DFT results

1. Hf2Ti3CN4 (C2/m): LDA a 9.667 Å, lattice parameter b 4.322 Å, lattice parameter c 6.832 Å, crystallographic density D_x 9.303 g/cm³, average distance from each atom to its closest neighbor 2.133 Å, lattice parameter β (conventional cell) 134.7 degrees
2. anti-K2NiF4-type Ca4Bi2O, +1.5% axial strain in the [001] direction: PBEsol (remark: without LO-TO splitting) ω_max(Γ) 321 1/cm
3. Ga2AlAs3 (No. 119), +3% strain along [110], no Poisson relaxation: HSE06@PBE computed band gap E_g 1.01 eV
4. Ru7Pt (No. 229): LDA (VWN) (remark: doubtful) D(E) averaged from about 0.2 eV below to about 0.2 eV above E_F 2.117 states/eV per atom
5. In2PAs (P-4m2), +3.6% shear strain between [110] and [001]: HSE06 computed band gap E_g 0.82 eV
6. 2H-NbS2 (No. 194), P = 4 GPa: rev-vdW-DF2 wavenumber of the lowest-lying optical phonon at the Brillouin zone centre (negative if imaginary) 28.76 1/cm
7. Ni2GeSi (No. 31), -2.4% axial strain in the [001] direction: PBE D(E) averaged from about 0.2 eV below to about 0.2 eV above E_F 0.269 states/eV per atom, E_strain 3.757 meV/atom, applied uniaxial stress (σ > 0 for tension) -3.512 GPa
8. TaNb2W3C5 (No. 8): PBEsol computed band gap E_g 0.00 eV